{"formula": "ThH2Br2", "sg": "P-3m1", "xc": "optB86b-vdW", "crystal density [g cm⁻³]": 6.75, "signed distance to the hull of all other phases (positive above) [meV/atom]": -55}
{"formula": "BaHgPb", "sg": "P63/mmc", "xc": "r2SCAN+rVV10", "crystal density [g cm⁻³]": 8.76, "signed distance to the hull of all other phases (positive above) [meV/atom]": 19, "cohesive energy [eV atom⁻¹]": 2.66, "density of states at the Fermi level [per eV per atom]": 0.09}
{"formula": "hexagonal Br3CdCs", "sg": "P6_3/mmc, hexagonal", "xc": "r2SCAN+rVV10", "crystal density [g cm⁻³]": 4.79, "signed distance to the hull of all other phases (positive above) [meV/atom]": -19, "cohesive energy [eV atom⁻¹]": 2.81, "observed": "density 4.77 g/cm³ (hexagonal)"}
{"formula": "defect chalcopyrite In2Se4Zn", "xc": "r2SCAN+rVV10", "crystal density [g cm⁻³]": 5.41, "signed distance to the hull of all other phases (positive above) [meV/atom]": -19, "cohesive energy [eV atom⁻¹]": 3.28, "observed": "density 5.44 g/cm³ (defect chalcopyrite)"}
{"formula": "LiC8", "sg": "R3m", "xc": "r2SCAN+rVV10", "crystal density [g cm⁻³]": 2.12, "signed distance to the hull of all other phases (positive above) [meV/atom]": 29, "cohesive energy [eV atom⁻¹]": 7.03, "density of states at the Fermi level [per eV per atom]": 0.22}
{"formula": "hexagonal PdPt", "sg": "P6_3/mmc, hexagonal", "xc": "r2SCAN", "crystal density [g cm⁻³]": 16.56, "signed distance to the hull of all other phases (positive above) [meV/atom]": 12, "cohesive energy [eV atom⁻¹]": 4.92, "density of states at the Fermi level [per eV per atom]": 1.56}
{"formula": "bartelkeite (PbFeGe3O7(OH)2·H2O)", "xc": "r2SCAN+U", "crystal density [g cm⁻³]": 5.31, "signed distance to the hull of all other phases (positive above) [meV/atom]": -15}
{"formula": "triclinic Br11Ge4Li3", "sg": "P-1, triclinic", "xc": "r2SCAN+rVV10", "crystal density [g cm⁻³]": 3.98, "signed distance to the hull of all other phases (positive above) [meV/atom]": 23, "cohesive energy [eV atom⁻¹]": 3.01}
{"formula": "half-Heusler LiMgP", "sg": "F-43m, cubic", "xc": "r2SCAN", "crystal density [g cm⁻³]": 1.92, "signed distance to the hull of all other phases (positive above) [meV/atom]": -88}
{"formula": "rhombohedral BF7RbSb", "sg": "R3, rhombohedral", "xc": "r2SCAN", "crystal density [g cm⁻³]": 3.44, "signed distance to the hull of all other phases (positive above) [meV/atom]": 60, "cohesive energy [eV atom⁻¹]": 4.45}
{"formula": "tetragonal ClF6PSr", "sg": "P4/nmm, tetragonal", "xc": "r2SCAN", "crystal density [g cm⁻³]": 3.39, "signed distance to the hull of all other phases (positive above) [meV/atom]": -29, "cohesive energy [eV atom⁻¹]": 4.41}
{"formula": "tetragonal Ba5CdSb2", "sg": "I4/mcm, tetragonal", "xc": "r2SCAN+rVV10", "crystal density [g cm⁻³]": 5.44, "signed distance to the hull of all other phases (positive above) [meV/atom]": 54, "cohesive energy [eV atom⁻¹]": 3.13, "density of states at the Fermi level [per eV per atom]": 0.46}
{"formula": "Li2PtP", "sg": "P63/mmc", "xc": "PBEsol", "crystal density [g cm⁻³]": 7.02, "density of states at the Fermi level [per eV per atom]": 0.35}
{"formula": "hexagonal Au2K3Tl3", "sg": "P-62m, hexagonal", "xc": "r2SCAN+rVV10", "crystal density [g cm⁻³]": 7.31, "cohesive energy [eV atom⁻¹]": 2.33, "density of states at the Fermi level [per eV per atom]": 0.588}
{"formula": "Pt3PbP", "sg": "P4mm", "xc": "r2SCAN", "crystal density [g cm⁻³]": 14.88, "cohesive energy [eV atom⁻¹]": 5.07, "density of states at the Fermi level [per eV per atom]": 0.547}
{"formula": "trigonal N2SeTh2", "sg": "P-3m1, trigonal", "xc": "r2SCAN", "crystal density [g cm⁻³]": 9.32, "signed distance to the hull of all other phases (positive above) [meV/atom]": -305, "cohesive energy [eV atom⁻¹]": 7.00, "observed": "density 9.43 g/cm³ (Ce2O2S type, X-ray density, X-ray diffraction)"}
{"formula": "tetragonal B5BaC", "sg": "P4mm, tetragonal", "xc": "r2SCAN", "crystal density [g cm⁻³]": 4.66, "signed distance to the hull of all other phases (positive above) [meV/atom]": 150, "cohesive energy [eV atom⁻¹]": 6.10, "density of states at the Fermi level [per eV per atom]": 0.11}
{"formula": "orthorhombic HfO3Sr", "sg": "Cmcm, orthorhombic", "xc": "PBE", "crystal density [g cm⁻³]": 7.56, "signed distance to the hull of all other phases (positive above) [meV/atom]": 100, "cohesive energy [eV atom⁻¹]": 6.71, "observed": "HfO3Sr (perovskite): density 7.74 g/cm³ (from unit-cell volume)"}
{"formula": "Mn3AgAu", "sg": "P4/nmm", "xc": "r2SCAN", "crystal density [g cm⁻³]": 9.83, "signed distance to the hull of all other phases (positive above) [meV/atom]": 8, "cohesive energy [eV atom⁻¹]": 3.39, "density of states at the Fermi level [per eV per atom]": 0.31}
{"formula": "arsenolite (As4O6)", "xc": "r2SCAN", "crystal density [g cm⁻³]": 3.72, "signed distance to the hull of all other phases (positive above) [meV/atom]": -114, "cohesive energy [eV atom⁻¹]": 4.11, "observed": "density 3.865 g/cm³ (cubic), cohesive energy 4.1007 eV per atom (arsenolite, 0 K)"}
{"formula": "tetragonal CaIn2Te4", "sg": "I422, tetragonal", "xc": "r2SCAN+rVV10", "crystal density [g cm⁻³]": 5.49, "signed distance to the hull of all other phases (positive above) [meV/atom]": 60, "cohesive energy [eV atom⁻¹]": 3.29}
{"formula": "rhombohedral Na5O12P3Si", "sg": "R32, rhombohedral", "xc": "r2SCAN", "crystal density [g cm⁻³]": 3.01, "signed distance to the hull of all other phases (positive above) [meV/atom]": 20, "cohesive energy [eV atom⁻¹]": 5.07}
{"formula": "orthorhombic GeLuTe4", "sg": "Cmcm, orthorhombic", "xc": "r2SCAN+D4", "crystal density [g cm⁻³]": 6.67, "signed distance to the hull of all other phases (positive above) [meV/atom]": 89, "density of states at the Fermi level [per eV per atom]": 0.22}
{"formula": "orthorhombic La4Si3", "sg": "Cmcm, orthorhombic", "xc": "r2SCAN", "crystal density [g cm⁻³]": 5.53, "signed distance to the hull of all other phases (positive above) [meV/atom]": 51, "cohesive energy [eV atom⁻¹]": 4.96, "density of states at the Fermi level [per eV per atom]": 0.61}
{"formula": "tetragonal AlAuTe2", "sg": "I-42d, tetragonal", "xc": "r2SCAN", "crystal density [g cm⁻³]": 6.63, "signed distance to the hull of all other phases (positive above) [meV/atom]": 43, "cohesive energy [eV atom⁻¹]": 3.23}
{"formula": "Heusler GaLiPd2", "sg": "Fm-3m, cubic", "xc": "PBEsol", "crystal density [g cm⁻³]": 9.05, "density of states at the Fermi level [per eV per atom]": 0.47}
{"formula": "rhombohedral AsGaGeSi", "sg": "R3m, rhombohedral", "xc": "r2SCAN", "crystal density [g cm⁻³]": 4.63, "signed distance to the hull of all other phases (positive above) [meV/atom]": 34, "cohesive energy [eV atom⁻¹]": 3.76}
{"formula": "CaMgCu2As2", "sg": "Pnnm", "xc": "r2SCAN", "crystal density [g cm⁻³]": 5.13, "cohesive energy [eV atom⁻¹]": 3.52, "density of states at the Fermi level [per eV per atom]": 0.032}
{"formula": "spherocobaltite (CCoO3)", "xc": "r2SCAN+U", "crystal density [g cm⁻³]": 4.22, "signed distance to the hull of all other phases (positive above) [meV/atom]": -152, "observed": "density 4.13 g/cm³ (288 to 298 K)"}
{"formula": "cubic HgNZr3", "sg": "Pm-3m, cubic", "xc": "PBEsol", "crystal density [g cm⁻³]": 9.23, "density of states at the Fermi level [per eV per atom]": 0.82}
{"formula": "tetragonal Bi2O6RbSr", "sg": "P4/mmm, tetragonal", "xc": "r2SCAN", "crystal density [g cm⁻³]": 7.38, "signed distance to the hull of all other phases (positive above) [meV/atom]": 4, "cohesive energy [eV atom⁻¹]": 4.05, "density of states at the Fermi level [per eV per atom]": 0.08}
{"formula": "dolomite-type B2CaO6Sn", "xc": "r2SCAN", "crystal density [g cm⁻³]": 4.17, "signed distance to the hull of all other phases (positive above) [meV/atom]": -16, "cohesive energy [eV atom⁻¹]": 6.11, "observed": "density 4.2 g/cm³ (nordenskiöldine, dolomite type, natural mineral)"}